Relaxed structures from a DFT study of the aqueous oxidation of the Si-H bond of Si(SiH3)2(OH)-H (a cluster model of silicon) by peracetic acid with HF; 3 further explicit waters, its parts already together

They can include metastable forms and fragments. Learned potentials proposed many of the starting structures.

The reactants' complex (2 C, 1 F, 19 H, 7 O and 3 Si atoms, singlet), relaxed in B3LYP-D4 in a continuum of water:
32
pbc="F F F"
O 0.786 0.841 2.249
Si 2.131 0.076 1.597
Si 3.342 1.687 0.39
Si 1.5 -1.722 0.213
H 2.979 -0.446 2.706
O -0.868 2.445 0.969
O -0.258 2.515 -0.321
C -0.688 1.563 -1.171
C -0.026 1.69 -2.505
O -1.495 0.706 -0.859
F -1.09 -0.646 3.272
O -2.461 -0.622 1.359
O -1.959 -1.641 -2.324
O -2.442 -2.928 0.045
H -1.811 -0.755 -1.928
H 3.423 2.965 1.146
H 4.721 1.176 0.165
H 2.718 1.951 -0.931
H 0.584 -2.657 0.918
H 0.821 -1.227 -1.011
H 2.719 -2.473 -0.196
H -0.212 1.869 1.475
H 0.516 2.637 -2.607
H -0.791 1.59 -3.288
H 0.68 0.85 -2.603
H 0.122 0.268 2.719
H -2.46 -1.522 0.912
H -2.263 -2.565 -0.86
H -2.753 -1.543 -2.871
H -2.083 -0.005 0.69
H -1.736 -0.646 2.375
H -1.646 -3.432 0.275

The products' complex (2 C, 1 F, 19 H, 7 O and 3 Si atoms, singlet), relaxed in B3LYP-D4 in a continuum of water:
32
pbc="F F F"
O 1.772 0.166 0.2
Si 2.133 -0.167 -1.378
Si 1.891 -2.438 -1.953
Si 1.096 1.413 -2.783
H -1.77 -2.074 1.333
O -1.059 -2.583 0.881
O -1.466 1.08 0.604
C -0.905 2.055 1.111
C -1.645 3.183 1.761
O 0.404 2.193 1.115
F 3.751 0.139 -1.507
O -3.007 -0.86 1.935
O -0.648 -0.798 -1.24
O 1.313 -1.761 1.898
H 1.63 -0.582 0.867
H 3.212 -3.015 -2.33
H 0.987 -2.564 -3.124
H 1.345 -3.233 -0.826
H 0.44 0.714 -3.918
H 0.074 2.195 -2.043
H 2.099 2.361 -3.341
H 0.422 -2.1 1.612
H -2.717 2.962 1.813
H -1.24 3.366 2.768
H -1.482 4.099 1.17
H -0.923 -0.075 -0.629
H 0.88 1.397 0.712
H -1.292 -0.787 -1.963
H -2.964 -0.707 2.891
H -0.934 -2.094 0.037
H 1.183 -1.413 2.794
H -2.581 -0.073 1.535

An intermediate (2 C, 1 F, 19 H, 7 O and 3 Si atoms, singlet), relaxed in B3LYP-D4 in a continuum of water:
32
pbc="F F F"
O 0.238 1.877 -2.233
Si -0.167 0.984 -0.66
Si 2.025 0.249 -0.193
Si -0.983 2.922 0.39
H -1.088 0.107 -1.422
O -0.882 -0.141 0.821
O -0.153 0.06 2.041
C -0.952 0.198 3.122
C -0.129 0.463 4.347
O -2.162 0.128 3.074
F 0.718 0.557 -4.122
O -0.776 -3.059 -1.983
O -0.828 -2.612 0.464
O 1.252 -1.943 -3.312
H 0.867 2.614 -2.175
H 2.896 0.371 -1.395
H 2.656 1.067 0.88
H 2.059 -1.171 0.248
H -2.394 3.163 -0.024
H -0.958 2.856 1.874
H -0.193 4.115 -0.024
H -0.012 -2.612 -2.449
H -0.503 -0.164 5.169
H -0.273 1.519 4.627
H 0.938 0.277 4.176
H 0.504 1.19 -3.253
H -1.578 -2.709 -2.402
H -0.866 -1.567 0.624
H -1.64 -3.004 0.83
H -0.814 -2.795 -0.586
H 2.106 -1.927 -2.853
H 1.09 -1.014 -3.599

An intermediate (2 C, 1 F, 19 H, 7 O and 3 Si atoms, singlet), relaxed in B3LYP-D4 in a continuum of water:
32
pbc="F F F"
O 0.873 2.168 -1.886
Si -0.258 0.787 -0.339
Si 1.923 0.242 0.332
Si -1.134 2.868 0.296
H -0.719 0.218 -1.622
O -1.265 -0.363 0.59
O -1.051 -0.136 1.995
C -2.214 -0.076 2.693
C -1.929 0.196 4.139
O -3.304 -0.213 2.185
F 0.763 -1.842 -3.511
O -0.666 -3.047 0.294
O 1.867 0.631 -3.845
O 1.214 -3.195 -1.58
H 1.566 2.778 -1.588
H 2.691 -0.313 -0.814
H 2.626 1.462 0.812
H 1.928 -0.764 1.426
H -1.987 3.418 -0.791
H -1.965 2.754 1.524
H -0.034 3.83 0.562
H -0.952 -2.111 0.401
H -2.244 1.23 4.354
H -0.865 0.083 4.38
H -2.538 -0.484 4.752
H 1.28 1.627 -2.619
H 0.51 -3.121 -0.87
H -1.467 -3.531 0.041
H 1.511 -0.275 -3.709
H 2.829 0.535 -3.776
H 2.054 -2.954 -1.158
H 0.958 -2.4 -2.666
